DFT results

Compound; Space group; Case; Method; Formation energy [eV]
Rb2KPdF6; I4/m; neutral F_i, supercell size: 30 atoms, reference: pure elements; r²SCAN; -1.28